SiH4 adsorbed on Si-precovered Mo(110) with 10.7 Si atoms per nm², 1.12 nm² of surface per periodic cell
functional: optB88-vdW//rev-vdW-DF2
remark: the same calculation in rev-vdW-DF2 missed its lab check on clean surfaces; an adsorbed state may be short-lived; it may split as it lands; it binds differently on the clean surface
ΔΔE_ads vs. clean surface (positive = weaker binding): 1.96 eV

HF adsorbed on Ru(0001) precovered with 9.8 F per nm², 1.02 nm² cell
functional: rev-vdW-DF2
remark: this method missed its lab check on clean surfaces; an adsorbed state may be short-lived; it binds differently on the clean surface
ΔΔE_ads vs. clean surface (positive = weaker binding): -0.52 eV